DFT results

ωB97X-D3(BJ) predicts that gaseous TiH(vinyl)3⁻ (doublet, rearranged, anion of: hydridotrivinyltitanium) has a Hirshfeld charge on the Ti atom of 0.35 e and a Hirshfeld spin population on the Ti atom of 0.87.
ωB97X-D3(BJ) gives gaseous Ti(SiMe3)(OMe)3 (name: trimethoxo(trimethylsilyl)titanium) a Hirshfeld charge on the Ti atom of 0.50 e, a Hirshfeld charge on the trimethylsilyl ligand of -0.04 e and a Hirshfeld charge on each methoxo ligand of -0.15 e.